{"compound": "AgNiPtO4", "space_group": "Imma", "system": "neutral Ni vacancy, 28-atom cell", "method": "PBEsol", "electronic DOS in a window of about ±0.4 eV centered on the Fermi energy [states/eV per atom]": 0.439, "spin polarization near the Fermi level [%]": -3.99, "total magnetic moment per cell [μB]": 3.182, "maximum atom-resolved spin moment [μB]": 0.884}